{"compound": "orthorhombic As3Ba2Pd3", "space_group": "Immm, No. 71", "system": "V_{Ba}⁰ defect (next to 6 As and 8 Pd), 32-atom simulation cell, with respect to the elemental phases", "method": "PET-MAD-S 1.6 (machine-learned potential)", "ΔEf [eV]": 4.18}